DFT results

Compound  Symmetry  Functional  Result
CoV3(PO4)6  No. 1  r²SCAN+U  μ_0M_s 0.11 T
Sr8ZnBi5  I-4  r²SCAN+rVV10  net magnetic moment μ 0.1 μB/atom
CaCo2As2  No. 139  r²SCAN  magnitude of the Co quadrupole coupling constant 25.2 MHz; highest Co NQR frequency 5.39 MHz; zz component of the As electric-field-gradient tensor in its principal axis system 13.4 ×10²¹ V/m²; η of the EFG at As 0.00; magnitude of the As quadrupole coupling constant 101 MHz; highest As NQR frequency 50.6 MHz
La2Mg3Ni2Zn  No. 8  r²SCAN  average QTAIM atomic volume of La 25.8 Å^3; average QTAIM atomic volume of Mg 10.3 Å^3; average QTAIM atomic volume of Ni 30.3 Å^3; average QTAIM atomic volume of Zn 23.9 Å^3